| compound | symmetry | functional | result |
|---|---|---|---|
| HfZnGaAl | Pmmm | r²SCAN | interband ε2 (0.5 eV) 7.3; interband ε2 (0.75 eV) 12; interband ε2 (1 eV) 13; interband ε2 (1.25 eV) 13; interband ε2 (1.5 eV) 13; interband ε2 (2 eV) 20 |
| Ag8InGa4 | C2/m | r²SCAN | interband ε2 (3 eV) 7.8; interband ε2 (5 eV) 3.7 |
| Ca2Au5Ge2 | P4/mmm | r²SCAN | interband ε2 (3 eV) 8.9; interband ε2 (5 eV) 5.1 |
| YFe2Al2C | P4/mmm | r²SCAN | interband ε2 (0.5 eV) 51; interband ε2 (0.75 eV) 39; interband ε2 (1 eV) 31; interband ε2 (1.25 eV) 24; interband ε2 (1.5 eV) 19; interband ε2 (2 eV) 13 |
| CuZnSb | F-43m | r²SCAN | interband ε2 (3 eV) 21; interband ε2 (5 eV) 6.4 |
| Fe3Co5 | Fmmm | r²SCAN | interband ε2 (0.5 eV) 26; interband ε2 (0.75 eV) 19; interband ε2 (1 eV) 18; interband ε2 (1.25 eV) 14; interband ε2 (1.5 eV) 13; interband ε2 (2 eV) 17 |
| Sc2Pd2Zn | Immm | r²SCAN | interband ε2 (0.5 eV) 55; interband ε2 (0.75 eV) 53; interband ε2 (1 eV) 30; interband ε2 (1.25 eV) 25; interband ε2 (1.5 eV) 19; interband ε2 (2 eV) 12 |
| MnCr2IrO8 | Cmmm | r²SCAN+U | interband ε2 (3 eV) 4.3; interband ε2 (5 eV) 6.2 |
| Hf2CoIr | P4/mmm | r²SCAN | interband ε2 (0.5 eV) 44; interband ε2 (0.75 eV) 23; interband ε2 (1 eV) 18; interband ε2 (1.25 eV) 19; interband ε2 (1.5 eV) 24; interband ε2 (2 eV) 15 |
| AgAu5Zn6 | Immm | r²SCAN | interband ε2 (3 eV) 10; interband ε2 (5 eV) 3.4 |
| BaTi2Nb2O6 | P4/mmm | r²SCAN+U | interband ε2 (3 eV) 6.1; interband ε2 (5 eV) 5.7 |
| CaMgAg4 | F-43m | r²SCAN | interband ε2 (3 eV) 5.1; interband ε2 (5 eV) 2.3 |
| SrCa2LaCo | P4/mmm | r²SCAN | interband ε2 (3 eV) 6.9; interband ε2 (5 eV) 2.3 |
| MgPt5As | P4/mmm | r²SCAN | interband ε2 (0.5 eV) 19; interband ε2 (0.75 eV) 18; interband ε2 (1 eV) 30; interband ε2 (1.25 eV) 40; interband ε2 (1.5 eV) 46; interband ε2 (2 eV) 41 |
| monoclinic Mg4Zn7 | - | r²SCAN | interband ε2 (3 eV) 11; interband ε2 (5 eV) 1.9 |
| Ni2ZnSn | Fm-3m | r²SCAN | interband ε2 (3 eV) 7.0; interband ε2 (5 eV) 6.2 |
| BaPt2P2 | P4/nmm | r²SCAN | interband ε2 (3 eV) 7.2; interband ε2 (5 eV) 6.7 |
| Zr5SnSi2 | I4/mcm | r²SCAN | interband ε2 (3 eV) 12; interband ε2 (5 eV) 9.3 |
| Mg4NiPt3 | I4/mmm | r²SCAN | interband ε2 (3 eV) 7.7; interband ε2 (5 eV) 4.9 |
| Fe2Ni2Ir | C2/m | r²SCAN | interband ε2 (0.5 eV) 64; interband ε2 (0.75 eV) 51; interband ε2 (1 eV) 49; interband ε2 (1.25 eV) 43; interband ε2 (1.5 eV) 45; interband ε2 (2 eV) 30 |
| La2AgAl2 | C2/m | r²SCAN | interband ε2 (0.5 eV) 48; interband ε2 (0.75 eV) 39; interband ε2 (1 eV) 38; interband ε2 (1.25 eV) 39; interband ε2 (1.5 eV) 33; interband ε2 (2 eV) 25 |
| W2AlGe3 | P4mm | r²SCAN | interband ε2 (0.5 eV) 23; interband ε2 (0.75 eV) 14; interband ε2 (1 eV) 12; interband ε2 (1.25 eV) 10; interband ε2 (1.5 eV) 11; interband ε2 (2 eV) 21 |
| Y6Pd2In | Immm | r²SCAN | interband ε2 (3 eV) 8.7; interband ε2 (5 eV) 6.9 |
| AgAuCd2 | Fm-3m | r²SCAN | interband ε2 (3 eV) 8.3; interband ε2 (5 eV) 2.4 |